clean NiSi(010) (Pnma setting, b the shortest axis), surface Ni atom (bonded to 4 Si, and to Cl of the adsorbate; 0.2 Å above the adsorbate-free surface's top heavy atom) beside reacted WCl6 (split into Cl4W (on Ni and Si) and 2 × Cl (on Si)), areal coverage of 0.89 per square nanometer / r2SCAN ΔSCF on r2SCAN+rVV10 geometries (remark: its lab check passed, but had no case like this; the thin slab distorts; the surface is metastable, as it has a lower form; its calibration, in a metal, may not carry over; other products may be lower) / Ni 2p3/2 XPS peak position on a Fermi-referenced binding-energy scale calibrated with one measured line 852.89 eV
pristine NiAl (110) facet, surface Ni atom (bonded to 6 Al and 4 Ni, and to O of the adsorbate; 0.2 Å below the adsorbate-free surface's top heavy atom) beside intact adsorbed OH, areal coverage of 1.08 per square nanometer / r2SCAN ΔSCF on r2SCAN+rVV10 geometries (remark: its lab check passed, but had no case like this) / Ni 2p3/2 XPS peak position on a Fermi-referenced binding-energy scale calibrated with one measured line 852.27 eV / Ni 2p3/2 core-level shift with respect to the substrate line -0.60 eV / initial-state contribution to the substrate-referenced nickel 2p3/2 binding-energy shift -0.37 eV / final-state contribution to the Ni 2p3/2 core-level shift relative to the substrate peak -0.23 eV